* Nb2AsP (Imm2), (010) surface, 3.4 Å film: optB88-vdW γ_surf 1.9 J/m²
* GdFeO3-type barium zirconium sulfide(1 0 0) surface, 7.1-Å-thick slab: PET-OMAD-S (machine-learned potential) γ_surf 0.5 J/m²
* hexagonal Cd2Th(11-20) surface (P6/mmm, hexagonal), 7.5-Å-thick slab: PET-MAD-S 1.6 (machine-learned potential) γ_surf 1.2 J/m²
* monoclinic CaSb2 (calcium diantimonide) (P2_1/m, monoclinic), (0 1 0) face, 4.3-Å-thick slab: PBE γ_surf 0.5 J/m²
* rhombohedral AlTiC2(10-10) surface (R-3m, rhombohedral), 4.4-Å-thick slab: PBE γ_surf 2.3 J/m²
* cubic Pt (platinum) (Fm-3m, cubic), (0 0 1) face, 17.6-Å-thick slab: RPBE (remark: doubtful: it includes the strain energy of another functional's geometry) γ_surf 1.6 J/m² [measured: Pt (Fm-3m): mean surface energy 2.28 J/m² (solid at melting point)]
* RuIrO4 (P-421m), (100) surface, 4.5 Å film: LDA γ_surf 2.5 J/m²
* tetragonal AuNa2(1 0 1) surface (I4/mcm, tetragonal), 8.7-Å-thick slab: r2SCAN+SOC (remark: doubtful: it includes the strain energy of another functional's geometry) γ_surf 0.4 J/m²
* monoclinic Sc2YLaO6(0 1 0) surface (Cm, monoclinic), 3.4-Å-thick slab: MACE-MPA-0 (machine-learned potential) γ_surf 0.9 J/m²
* orthorhombic Cu2Ti(0 0 1) surface (Cmcm, orthorhombic), 6.5-Å-thick slab: EAM (force field) γ_surf 1.6 J/m²
* tetragonal Al4CuIr(1 0 0) surface (I422, tetragonal), 12.1-Å-thick slab: PET-MAD-S 1.6 (machine-learned potential) γ_surf 1.8 J/m²
* tetragonal MgTa2O6 (magnesium tantalate) (P4_2/mnm, tetragonal), (0 0 1) face, 18.4-Å-thick slab: PBEsol γ_surf 2.3 J/m²
* dhcp cobalt(0001) surface, 13.9-Å-thick slab: MEAM (force field) γ_surf 2.1 J/m² [measured: Co (phase not stated): mean surface energy 2.282 J/m² (high temperature, printed temperature unit doubtful)]
* tetragonal hafnium oxide(1 0 0) surface, 8.9-Å-thick slab: RPBE (remark: doubtful: it includes the strain energy of another functional's geometry) γ_surf 1.2 J/m²
* orthorhombic nickel germanide(1 0 0) surface, 13.5-Å-thick slab: PET-OMat-S (machine-learned potential) γ_surf 1.6 J/m²
* griceite (lithium fluoride), (0 0 1) face, 22.0-Å-thick slab: PBEsol γ_surf 0.4 J/m² [measured: LiF (Fm-3m): surface energy 0.34 J/m² (single crystal, solid-vapour)]
* monoclinic TiSc2SiO7(0 1 0) surface (Cm, monoclinic), 8.7-Å-thick slab: SevenNet-0 (machine-learned potential) γ_surf 1.2 J/m²
* orthorhombic WNb(1 0 0) surface (Cmmm, orthorhombic), 9.6-Å-thick slab: LDA (remark: doubtful: it includes the strain energy of another functional's geometry) γ_surf 3.8 J/m²
* orthorhombic Ni2GeSi(1 0 0) surface (Pmn2_1, orthorhombic), 5.1-Å-thick slab: AM05 (remark: doubtful: it includes the strain energy of another functional's geometry) γ_surf 1.9 J/m²
* HfTi2N3 (P-3m1), (10-10) surface, 7.9 Å film: MACE-MPA-0 (machine-learned potential) γ_surf 2.5 J/m²
* wurtzite indium nitride(11-20) surface (P6_3mc, hexagonal), 3.6-Å-thick slab: PET-OMAD-S (machine-learned potential) γ_surf 1.2 J/m²
* monoclinic PtCoSi2(0 0 1) surface (P2_1, monoclinic), 14.4-Å-thick slab: PBEsol (remark: doubtful: it includes the strain energy of another functional's geometry) γ_surf 1.3 J/m²
* rhombohedral IrRu(11-20) surface (R-3m, rhombohedral), 4.0-Å-thick slab: rev-vdW-DF2 (remark: doubtful: it includes the strain energy of another functional's geometry) γ_surf 3.3 J/m²
* orthorhombic MnPBr(1 0 0) surface (Pca2_1, orthorhombic), 8.8-Å-thick slab: LDA (remark: not the ground state; doubtful: it includes the strain energy of another functional's geometry) γ_surf 0.6 J/m²
* orthorhombic Al2Mg(0 1 0) surface (Cmmm, orthorhombic), 12.6-Å-thick slab: PBE γ_surf 0.8 J/m²
* orthorhombic InTl(1 1 0) surface (Imma, orthorhombic), 11.3-Å-thick slab: PW91 (remark: doubtful: it includes the strain energy of another functional's geometry) γ_surf 0.3 J/m²
* ZrSSe (Imma), (110) surface, 10.7 Å film: r2SCAN γ_surf 0.5 J/m²
* orthorhombic Mo4W(0 1 0) surface (Fmmm, orthorhombic), 4.4-Å-thick slab: PBEsol γ_surf 3.1 J/m²
* tetragonal Co2BaAs2(1 0 1) surface (I4/mmm, tetragonal), 3.7-Å-thick slab: CHGNet 0.3.0 (machine-learned potential) γ_surf 0.7 J/m²
* monoclinic ZrHfCN(0 1 0) surface (P2_1/m, monoclinic), 6.5-Å-thick slab: PBEsol γ_surf 3.4 J/m²
* orthorhombic MoB4 (molybdenum tetraboride) (Immm, orthorhombic), (1 1 0) face, 10.1-Å-thick slab: LDA (VWN) (remark: doubtful: it includes the strain energy of another functional's geometry) γ_surf 2.4 J/m²
* orthorhombic Al3NiRu2(1 0 0) surface (Cmmm, orthorhombic), 6.2-Å-thick slab: PBE (remark: doubtful: it includes the strain energy of another functional's geometry) γ_surf 2.2 J/m²